Simulation summary

We ran ωB97M-V//ωB97X-D3(BJ) on gaseous AlMe2(NHtBu) (name: (tert-butylamido)dimethylaluminium) (remark: the ion is at best metastable) and found that its share of the extra electron's orbital in the relaxed anion that lies outside the free atoms' occupied shells is 24 % and its root-mean-square radius of the extra electron's orbital in the relaxed anion is 2.9 Å.

When gaseous AlMe2(NiPr2) (name: (diisopropylamido)dimethylaluminium) is calculated with ωB97M-V//ωB97X-D3(BJ) (remark: the ion is at best metastable), the share of the extra electron's orbital in the relaxed anion that lies outside the free atoms' occupied shells is 18 % and the root-mean-square radius of the extra electron's orbital in the relaxed anion is 2.8 Å.